With DFT (r2SCAN), we obtain for intermetallic LaAgAl$_4$ in C2/m a formation energy of -0.3 eV per atom.

With r2SCAN+rVV10, we obtain for HgCdPCl$_2$ in C2/m a formation energy of -0.8 eV per atom.

Calculations on intermetallic TiAuGa$_2$ in Cmcm with DFT (r2SCAN) yield a formation energy of -0.3 eV per atom.

Calculations on Ti2CuZn5 in I4/mmm with DFT (r2SCAN) yield a formation energy of -0.2 eV per atom.

With r2SCAN+rVV10, we obtain for Rb$_2$PaOCl$_5$ in I4mm a formation energy of -2.5 eV per atom.

With r2SCAN+rVV10, we obtain for C$_{15}$H$_{13}$N$_3$O$_5$ in P$\bar{1}$ a formation energy of -0.1 eV per atom.

Calculations on intermetallic HfTiRu$_2$ in Fm$\bar{3}$m with DFT (r2SCAN) yield a formation energy of -0.8 eV per atom.

Calculations on Na4FeSbO6 in C2 with r2SCAN+U yield a formation energy of -1.9 eV per atom.

With DFT (r2SCAN), we obtain for Cs$_3$Pu(PO$_4$)$_2$ in C2/m a formation energy of -2.7 eV per atom.

Calculations on Sr10CuRu4O20 in I4/m with DFT (r2SCAN) yield a formation energy of -2.3 eV per atom.

With DFT (r2SCAN), we obtain for intermetallic Ca$_3$Ni$_3$Ga in Cmcm a formation energy of -0.3 eV per atom.

Calculations on TaNbIn in I4mm with DFT (r2SCAN) yield a formation energy of 0.0 eV per atom.